Computed values

YMnAl (P4_122, no. 91) by r²SCAN => formation energy from the elements -0.4 eV/atom
Hf2GeSiO8 (I-4, no. 82) by HSE06 => calculated E_g 6.4 eV
AgCoCl3 (P3m1, no. 156) by HSE06 => calculated smallest direct gap 1.65 eV
Mg2VN3 (Cmc2_1, no. 36) by HSE06 => calculated smallest direct gap 3.43 eV
K2PtCl6-type Rb2MnF6 by PBE => formation energy from the elements -2.7 eV/atom
V2Ir6B (Fm-3m, no. 225) by r²SCAN => cell volume per atom 13 Å³ per atom
(SF2)(N3S3F3) (P1, no. 1) by r²SCAN+D4 => total magnetic moment per atom 0.0 μB/atom
Li9CuO2(O2)4 (C2/m) by PBE => total magnetic moment per atom 0.0 μB/atom
Mn3Cl8 (C2/m) by r²SCAN+rVV10 => max. atomic moment 4.37 μB, saturation magnetisation μ_0M_s 0.00 T, magnetic energy difference ΔE = E_other − E_FM (lowest-energy other order) -9 meV per magnetic atom
Ir2MnAl (I4/mmm, no. 139) by r²SCAN => max. atomic moment 3.61 μB, saturation magnetisation μ_0M_s 0.86 T, absolute value of the spin polarization at E_F 89 %, magnetic energy difference ΔE = E_other − E_FM (lowest-energy other order) 6 meV per magnetic atom
Mn5Co10Sn2Sb3 (C2/m, no. 12) by r²SCAN => crystal density 9.21 g/cc, E_hull (compound itself excluded from the hull) -2 meV atom⁻¹, atomization energy per atom 4.04 eV/atom, electronic DOS g(E_F) 0.23 per eV per atom
K2AlF5 (P4/mmm, no. 123) by HSE06 => total magnetic moment per atom 0.0 μB/atom